formula; symmetry; system; method; remark; result
SnPb2CdS4; #123; -; r2SCAN meta-GGA; -; volume 24.6 Å³/atom
InAlS3; #36; -; r²SCAN+rVV10; -; formation energy -1.09 eV/atom
MnB2TiO6; R-3; neutral H interstitial, 40-atom cell, from the pure elements; DFT (PBEsol); -; formation energy 1.25 eV
MoRu3Ni2; Amm2; (010) surface, 8.0 Å film; PET-OMat-S (machine-learned potential); -; surface energy 2.63 J/m2
WRh3(001) surface; #59; 9.5 Å thick layer; DFT (PBEsol); -; surface energy 2.83 J/m2
MnCo3Al4; P4/mmm; -; PET-OMat-S (machine-learned potential); -; formation energy -0.53 eV/atom
HfZrVN3; Imm2; (010) surface, 8.9 Å film; DFT (PBEsol); doubtful; spin polarisation near the Fermi level 44.10 %
CuAgB2F10; #75; -; r2SCAN meta-GGA; doubtful; "density of states within about 0.4 eV of the Fermi level 0.079 states/eV per atom; largest spin moment on one atom 0.815 μB"
CaO4Cl2; #68; -; DFT-LDA; -; mean electron effective mass 0.76 m_e
NbRu5Si4; #123; -; DFT (PBEsol); -; volume 12.9 Å³/atom
Ti3CAsN; #164; point defect S_{N}, 1 in every 8 substituted; rev-vdW-DF2; doubtful: it includes the strain energy of another functional's geometry; substitution energy 2.09 eV
Sr2CdO3; #44; point defect Hg_{Cd}, 1 in every 5 substituted; DFT (PBEsol); -; substitution energy 1.06 eV
MgAl4O7; C2/c; neutral Al interstitial, 48-atom cell, from the pure elements; HSE06 hybrid DFT; -; formation energy 5.00 eV
Zr4AuSnC2; P-6m2; Pt substituting for Au, 1 in 4; r²SCAN+SOC; doubtful: it includes the strain energy of another functional's geometry; substitution energy -0.35 eV
In5N2P3(010) surface; #8; 7.8 Å thick layer; HISS; -; calculated band gap 1.94 eV
γ′-Ni3Al; #221; point defect Mn_{Al}, 1 in every 8 substituted; DFT (PBEsol); -; substitution energy 1.53 eV
CaMg4Pd2(001) surface; #136; 4.4 Å thick layer; r2SCAN meta-GGA; -; work function 3.36 eV
Au3Cu2Ge; #123; -; r²SCAN-L; -; density of states within about 0.4 eV of the Fermi level 0.325 states/eV per atom
GaAlP2; R-3m; (11-20) surface, 7.7 Å film; HSE06 hybrid DFT; -; "mean distance to the nearest neighbour 2.270 Å; distance between the film's outermost nuclei 6.208 Å; shortest distance between two atoms 2.183 Å"
ordered ScSbSe1.5Te1.5; #8; -; PET-OMAD-S+D3(BJ) (machine-learned potential); -; "shear modulus (Hill average) 30.78 GPa; Young's modulus (Hill average) 76.64 GPa; Poisson's ratio (Hill average) 0.245"
NbCoAl(010) surface; #62; 3.9 Å thick layer; HSEsol; -; work function 4.71 eV
CdHg2SeTe2; #44; -; r2SCAN meta-GGA; -; "lattice constant a 4.563 Å; lattice constant b 4.566 Å; lattice constant c 19.18 Å"
Ir2Si; #62; -; N12-SX; -; calculated band gap 0.00 eV
ordered Mg0.25Cd0.25Zn0.5Se; #156; point defect Bi_{Zn} (site 1 of 2), 1 in every 8 substituted; DFT-LDA; doubtful: the moment doesn't fit the electron count, so bands are partly filled on this k-mesh; "net spin moment of the cell 0.667 μB; largest spin moment on one atom 0.185 μB"